Computed values

* non-crystalline In–Ga–Zn oxide with [In]:[Ga]:[Zn] = 5:1:6, O atom (bonded to 1 In and 3 Zn; 3.29 Å from the defect) at interstitial H (charge -1; as a hydroxyl; nearest metals In at 2.6 Å, In at 2.6 Å, In at 2.6 Å, Ga at 2.7 Å and Zn at 2.9 Å): r2SCAN (remark: not checked against measurements; a learned potential made the glass; it may ionize in a larger cell; metals trap two of the electrons, and in HSE06 such forms are almost never as stable as charge +1; includes a lasting rearrangement of the glass; without the cell's charged background, about 0.2 eV higher per unit of positive charge; with the core hole its sign may differ) initial-state ΔBE(O 1s) vs. the O mean in the defect-free film 0.38 eV, initial-state ΔBE(O 1s) vs. the same atom without the defect 0.20 eV
* Hf(NMe2)4 adsorbed on GaAs(100)-(2×2), ending in As dimers with one H each, molecular adsorption, coverage 0.78 nm⁻²: r2SCAN+rVV10 E_def,surf 0.02 eV, adsorbate deformation energy 0.38 eV, interaction energy of adsorbate and substrate frozen in their adsorbed geometries -1.28 eV, E_ads,nl (nonlocal dispersion part of the adsorption energy) -0.72 eV
* gaseous Fe(C11H16N)2, from the crystalline phase in P21212 with Z_prim = 2: rev-vdW-DF2 permanent dipole moment 2.71 D, lowest harmonic frequency 21 cm-1, mean r(Fe–C) 2.051 Å
* TiAlN2 in I41/amd, Re on Ti's site, an ordered alloy: r2SCAN q_Bader(Re) 1.33 e, atomic magnetic moment of rhenium 0 μB, defect relaxation volume 0.5 Å³, nearest Re–N separation 2.12 Å
* amorphous InGaO_x (In/Ga = 1/5), O atom (neighbours Ga at 1.86 Å (which has 5 O), Ga at 1.91 Å (4 O), Ga at 1.97 Å (6 O); 2.93 Å from the defect) at an O vacancy with one H 3.3 Å away (charge 0; as H on metal; the missing O was bonded to 3 Ga; the metals nearest to the vacant site are Ga at 1.4 Å, Ga at 1.8 Å, Ga at 2.2 Å, Ga at 3.2 Å and Ga at 3.6 Å): r2SCAN (remark: a learned potential made the glass; this form is never the stable one in HSE06) site-projected s spin magnetisation (PAW sphere) 0.005 electrons, p component of the local spin magnetization in the PAW sphere 0.065 electrons
* WBr5 on the Si-terminated tetragonal WSi2(112) surface at an initial H coverage of 7.2 atoms/nm², lateral cell area: 1.24 nm²: r2SCAN+rVV10//rev-vdW-DF2 (remark: the same calculation in rev-vdW-DF2 missed its lab check on clean surfaces; the layer rearranges into a higher form than its reference, and a lower one may exist) surface binding energy of the adsorbate, Eb (negative if bound) -1.86 eV, ΔE_ads relative to the clean surface (positive = weaker adsorption) 1.90 eV
* NH2/H-terminated AlN(10-10) (one NH2 on each surface Al, one H on each surface N), band of the N-H stretch of weakly hydrogen-bonded NH bonded to Al and Hf (one mode per cell) at the reacting site before the step N-H* + N-Hf(NH2)3* → (N)2Hf(NH2)2* + NH3 (earlier: HfCl4 binds at N-H and loses Cl as HCl, then NH3 replaces the grafted group's Cl with NH2, releasing HCl (three times)), A_cell = 0.9 nm²: r2SCAN+rVV10 (remark: rough for a hydrogen-bonded group) anharmonic frequency (Morse estimate) 3260 cm-1
* one Ni adatom at the triangular-microfaceted B step of the Hf(0001) surface: PBEsol (remark: the same calculation in r2SCAN+rVV10 missed its lab check on metal adatoms) E_ads at the step foot (vs. free atom, negative = bound) -6.088 eV
* 4H-SiC in P63mc, Al on C's site, 4H polytype, hexagonal (h) C site, charge +3, 2 unpaired electrons, Al relaxed off the site, like an interstitial beside a vacancy: r2SCAN off-center displacement of Al 1.47 Å
* amorphous-phase Ga2O3, O atom (bonded to 3 Ga; 3.49 Å from the defect) (the lower in coupling of 2 such) at interstitial H (charge -1; as H on metal; nearest metals Ga at 1.7 Å, Ga at 1.9 Å, Ga at 2.8 Å, Ga at 3.2 Å and Ga at 3.3 Å): r2SCAN (remark: such values missed their lab check; a learned potential made the glass; usually not the lowest form at this charge) ¹⁷O C_Q 4.00 MHz, EFG asymmetry parameter η 0.61
* a Si vacancy near the interface of SiO2 on relaxed Si0.75Ge0.25(001), 7.9 Å into the Si0.75Ge0.25 from interface 1, at a site bonded to 1 Ge + 3 Si: HSE06 (remark: one site in one model; one charge is only metastable; this method missed its lab check) defect level (+1/0) above EV of a-SiO2 4.12 eV, (+1/0) charge transition level below the CBM of amorphous SiO2 3.35 eV
* single Mo adatom on Ge-substituted Ta(110) (Ge in 1/4 of the top layer): r2SCAN+rVV10 (remark: not checked against measurements; the adatom is metastable, as it's lower once it enters or rearranges the surface; it may sink or react before it hops; a lower route may have been missed; probably depends on the cell's size; the clean slab's structure differs between functionals; the added element's arrangement is assumed) lowest hopping diffusion barrier 1.571 eV